Sb2SeTe2 [R3m, No. 160], nanosheet, number of layers: 3
functional: PBE+D3(BJ)
cleavage energy: 0.52 J/m^2

SnPtS2Se2 [P2/m, No. 10], nanosheet, 1 monolayer
functional: PBE+D3(BJ)
cleavage energy: 0.43 J/m^2